Calculated properties

gaseous Co(tBu-dad), name: (1,4-di-tert-butyl-1,4-diazabutadiene)cobalt by G0W0@ωB97X-D3(BJ)//ωB97X-D3(BJ) (remark: not checked against measurements; a ground state's spin is unsure) => IE of occupied level 37, numbered from the top with degenerate levels merged 25.0 eV, IE of occupied level 38, numbered from the top with degenerate levels merged 26.9 eV, IE of occupied level 39, numbered from the top with degenerate levels merged 27.2 eV, IE of occupied level 40, numbered from the top with degenerate levels merged 27.6 eV, IE of occupied level 41, numbered from the top with degenerate levels merged 27.9 eV
gaseous Ga(acac)2, name: bis(acetylacetonato)gallium by G0W0@ωB97X-D3(BJ)//ωB97X-D3(BJ) (remark: not checked against measurements) => IE of occupied level 37, numbered from the top with degenerate levels merged 21.7 eV, IE of occupied level 38, numbered from the top with degenerate levels merged 23.0 eV, IE of occupied level 39, numbered from the top with degenerate levels merged 23.5 eV, IE of occupied level 40, numbered from the top with degenerate levels merged 23.7 eV, IE of occupied level 41, numbered from the top with degenerate levels merged 23.9 eV, IE of occupied level 42, numbered from the top with degenerate levels merged 24.7 eV